tantalum(III) nitride in P6̄2m, No. 189, Si diffusion via vacancies, occupying the Ta lattice site, associated with a missing Ta atom by PBEsol on r2SCAN geometries (remark: not checked against measurements; activation energies built on it missed their lab check) -> activation energy for migration in the [001] direction 3.81 eV, upper limit on the migration energy for diffusion in all three dimensions 5.19 eV, highest saddle-point energy for solute jumps, relative to the most stable solute–vacancy pair 3.68 eV
diffusion of the interstitial O in bulk tetragonal MoSi2 by r2SCAN+rVV10 (remark: the same calculation in r2SCAN missed its lab check) -> migration barrier Em 0.86 eV
osmium in P6₃/mmc, No. 194, Ir diffusion via vacancies, occupying the Os lattice site, associated with a missing Os atom by PBEsol on r2SCAN geometries (remark: not checked against measurements) -> migration barrier within the (001) plane 3.29 eV, upper limit on the migration energy for diffusion in all three dimensions 3.47 eV, highest saddle-point energy for solute jumps, relative to the most stable solute–vacancy pair 3.08 eV, binding energy of the solute–vacancy pair (positive values mean binding) 0.18 eV
ditantalum carbide in P3̄m1, No. 164, diffusion of interstitial Li by optB86b-vdW on r2SCAN geometries (remark: not checked against measurements) -> migration barrier within the (001) plane 2.53 eV, upper limit on the migration energy for diffusion in all three dimensions 3.41 eV, solution energy at the highest saddle point, relative to bulk Li 6.05 eV
tantalum diboride in P6/mmm, No. 191, Pt diffusion via vacancies, occupying the Ta lattice site, associated with a missing Ta atom by optB86b-vdW on r2SCAN geometries (remark: not checked against measurements; activation energies built on it missed their lab check) -> migration barrier within the (001) plane 5.00 eV, upper limit on the migration energy for diffusion in all three dimensions 7.51 eV, highest saddle-point energy for solute jumps, relative to the most stable solute–vacancy pair 5.00 eV
ZrSi2 in Cmcm, Cd migration by the vacancy mechanism, on Si's site, paired with a vacancy of Si, axes c < a < b by DFT (r2SCAN) (remark: not checked against measurements; activation energies built on it missed their lab check) -> migration barrier within the (010) plane 1.27 eV, upper limit on the migration energy for diffusion in all three dimensions 2.44 eV, highest saddle-point energy for solute jumps, relative to the most stable solute–vacancy pair 0.73 eV
ScAl in Pm3̄m, No. 221, Re diffusion via vacancies, starting from an Re_Sc–V_Sc pair, whose minimum-energy arrangement puts Re on the Al sublattice by RPBE on r2SCAN geometries (remark: not checked against measurements; activation energies built on it missed their lab check) -> migration energy for three-dimensional diffusion 1.91 eV, highest saddle-point energy for solute jumps, relative to the most stable solute–vacancy pair 1.92 eV
Ni₅Al₃ in Cmmm, No. 65, Al self-interstitial, a < b setting by DFT (PBEsol) (remark: the same calculation in r2SCAN missed its lab check on diffusion in compounds; its lowest form is Al on Ni's site plus Ni interstitial; a lower path may exist; the path runs obliquely to this direction) -> migration energy along the b axis 1.52 eV, b-axis diffusion activation energy, E_f + Em, stoichiometric crystal at 300 °C 5.46 eV